DFT results

1. rock salt-type GaN:Be,Si (25% Be, 25% Si, relative to all cations), cell and ions relaxed to zero stress, single Ga24Be12Si12N48 SQS cell: LDA (remark: not checked against measurements) unit-cell dimension a 4.076 Å